First-principles data

1. HfNbP (Pnma): DFT (r2SCAN) rms Fermi velocity 4.03 10⁵ m/s
2. Al₂PdNi₂ (I4/mmm): DFT (r2SCAN) rms Fermi velocity 6.23 10⁵ m/s
3. Mn₃GeH (Pm3̄m): DFT (r2SCAN) rms Fermi velocity 3.39 10⁵ m/s
4. Mo₂LaKO₆ (Fm3̄m): DFT (r2SCAN) rms Fermi velocity 4.50 10⁵ m/s
5. Fe₃Nb₃C (Fd3̄m): DFT (r2SCAN) rms Fermi velocity 1.79 10⁵ m/s, ω_p²(majority spin) − ω_p²(minority spin) 1.8 eV²
6. Pt₃Te₂ (R3̄m): DFT (r2SCAN) rms Fermi velocity 7.19 10⁵ m/s, r2SCAN mean in-plane plasma frequency ωp,∥ 6.13 eV
7. Ta3Mo2Se2 (I4/mmm): DFT (r2SCAN) rms Fermi velocity 5.51 10⁵ m/s, r2SCAN mean in-plane plasma frequency ωp,∥ 4.52 eV
8. Mo₃Zr₃SiP₂ (P6̄2m): DFT (r2SCAN) rms Fermi velocity 2.75 10⁵ m/s, plasma frequency anisotropy ωp,max/ωp,min 1.64
9. PbTlO₃ (R3c): DFT (r2SCAN) rms Fermi velocity 3.20 10⁵ m/s
10. GaRuY₅ (P1̄): DFT (r2SCAN) rms Fermi velocity 1.73 10⁵ m/s
11. LiMnSe2 (I41/amd): DFT (r2SCAN) rms Fermi velocity 7.09 10⁵ m/s, ω_p²(majority spin) − ω_p²(minority spin) 11.5 eV²
12. IrNiFe₂ (I4/mmm): DFT (r2SCAN) rms Fermi velocity 3.79 10⁵ m/s